DFT results

Sc2MgCSb [P4/mmm, No. 123] by PBEsol → E_form -0.7 eV/atom
NbInMg2O6 [R3, No. 146] by HSE06 → E_form -2.5 eV/atom
Be4HgSSe4 [R3m, No. 160] by HSE06 → E_form -0.8 eV/atom
Ag4SiGeSe6 [Cm, No. 8] by LDA (remark: doubtful: it includes the strain energy of another functional's geometry) → E_form -0.1 eV/atom
RhSrGe2Si [I4mm, No. 107] by N12 → E_form -0.6 eV/atom
Pb3Be2S3Se2 [R-3m, No. 166] by PET-MAD-S 1.6 (machine-learned potential) → E_form -0.5 eV/atom
Al4In4NAs7 [R3m, No. 160] by PBEsol → E_form -0.2 eV/atom
GaCuAu4 [Cmmm, No. 65] by rev-vdW-DF2 (remark: doubtful: it includes the strain energy of another functional's geometry) → E_form -0.1 eV/atom
Zr2LaKO6 [Imm2, No. 44] by TPSS (remark: doubtful: it includes the strain energy of another functional's geometry) → E_form -3.2 eV/atom
Ba2Sn [I4/mmm] by PBEsol → E_form -0.5 eV/atom
Mo3Ta [Cmcm, No. 63] by PBEsol → E_form -0.1 eV/atom
Ga2AgSc3 [P4/mmm, No. 123] by optB88-vdW (remark: doubtful: it includes the strain energy of another functional's geometry) → E_form -0.5 eV/atom
GaZnCo6Si4 [P6/mmm, No. 191] by PBEsol → E_form -0.4 eV/atom
In2PAs [R-3m, No. 166] by PBEsol → E_form -0.1 eV/atom
Mg2Sr2SeS3 [Pmm2, No. 25] by optB88-vdW → E_form -2.1 eV/atom
BaCsBr3 [I4/mcm, No. 140] by SCAN+rVV10 → E_form -2.4 eV/atom
CuMgP [P4/nmm, No. 129] by OFR2 → E_form -0.4 eV/atom
NbNiCu2 [Pmmn] by HSE06 (remark: doubtful: it includes the strain energy of another functional's geometry) → E_form 0.0 eV/atom
Zn3Cd2S3Se2 [R3m, No. 160] by LDA (remark: doubtful: it includes the strain energy of another functional's geometry) → E_form -0.7 eV/atom
GaAl3La2 [Pmm2, No. 25] by HSE06 → E_form -0.6 eV/atom
Ga2STe2 [Cc, No. 9] by r2SCAN → E_form -0.5 eV/atom
Zn3Pb2S2Se3 [R3m, No. 160] by r2SCAN+rVV10+SOC (remark: doubtful: it includes the strain energy of another functional's geometry) → E_form -0.6 eV/atom
CrGa2 [P6/mmm] by PBEsol → E_form 0.2 eV/atom
AgLaSrSeTe2 [Cmcm, No. 63] by BLYP → E_form -1.5 eV/atom
CdK2Rb2Sb2 [R-3m, No. 166] by PBEsol → E_form -0.4 eV/atom
CuZrY4 [P4/mmm, No. 123] by SevenNet-l3i5 (machine-learned potential) → E_form -0.1 eV/atom
Zn4MgS5 [R3m, No. 160] by PET-OMAD-S (machine-learned potential) → E_form -0.9 eV/atom
Rb4TeHI [I4mm, No. 107] by PBEsol → E_form -0.9 eV/atom
Ta2ZrMoC4 [Pmmm] by r2SCAN+SOC (remark: doubtful: it includes the strain energy of another functional's geometry) → E_form -0.6 eV/atom
AlRh2W [P4/mmm, No. 123] by HSE06 → E_form -0.8 eV/atom
SrCa2F6 [P-31m] by PET-MAD-S 1.6+D3(BJ) (machine-learned potential) → E_form -4.2 eV/atom
RuTaN2 [Pmm2, No. 25] by HSE06 → E_form -0.3 eV/atom